DFT results

Formula; Space group; Theory; Result; lab value
Ta7Sb2O; I4/mmm; r2SCAN meta-GGA; "density 13.50 g/cm³; energy above competing phases 215 meV/atom; cohesive energy 6.72 eV/atom; states at Fermi level 0.45 per eV per atom"; -
monoclinic vanadium(III) sulfide (V₂S₃); P2₁/m; r²SCAN+rVV10; "density 3.88 g/cm³; energy above competing phases 19 meV/atom; cohesive energy 5.06 eV/atom"; V2S3 (monoclinic): density = 4.7 g/cm³
Sc3FeCo8; R3m; r2SCAN meta-GGA; "density 6.97 g/cm³; energy above competing phases 40 meV/atom; cohesive energy 4.75 eV/atom; states at Fermi level 0.99 per eV per atom"; -
LiGaSn; P63mc; r2SCAN meta-GGA; "density 5.17 g/cm³; energy above competing phases 28 meV/atom; cohesive energy 2.83 eV/atom; states at Fermi level 0.09 per eV per atom"; -
monoclinic Ni₂₆Pt₅AuGe₃₁B; Pm; r2SCAN meta-GGA; "density 9.32 g/cm³; energy above competing phases 30 meV/atom; cohesive energy 4.63 eV/atom; states at Fermi level 0.27 per eV per atom"; -
Be2GaPN4; Pmn21; r2SCAN meta-GGA; "density 4.23 g/cm³; energy above competing phases -15 meV/atom; cohesive energy 5.18 eV/atom"; -
orthorhombic arsenic trioxide (As₂O₃); Pna2₁; r2SCAN meta-GGA; "density 3.95 g/cm³; energy above competing phases -114 meV/atom; cohesive energy 4.11 eV/atom"; "As2O3 (arsenolite, Fd-3m): density = 3.87 g/cm³ (298 K, X-ray density); As2O3 (phase not stated): cohesive energy = 4.16 eV per atom (heats of formation)"
tetragonal InAlTe₂; I4/mcm; r2SCAN meta-GGA; "density 5.26 g/cm³; energy above competing phases 9 meV/atom; cohesive energy 3.10 eV/atom"; -
TaSi2N4; P-6m2; r²SCAN+rVV10; "density 6.19 g/cm³; cohesive energy 6.54 eV/atom; states at Fermi level 0.189 per eV per atom"; -
monoclinic Cu₂Ti₃O₇; P2₁/c; r2SCAN meta-GGA; "density 4.20 g/cm³; energy above competing phases 66 meV/atom; cohesive energy 6.03 eV/atom"; -
Co4Ge3Si; R3; r2SCAN meta-GGA; "density 8.61 g/cm³; energy above competing phases 86 meV/atom; cohesive energy 4.50 eV/atom; states at Fermi level 0.21 per eV per atom"; -
Sr5PbGaN3; Pnma; r²SCAN+rVV10; "density 5.40 g/cm³; energy above competing phases 81 meV/atom; cohesive energy 3.76 eV/atom"; -